DFT results

Formula; Space group; Theory; Calculated smallest direct gap [eV]
HgCd3S3Te; P3m1; HSE06; 0.271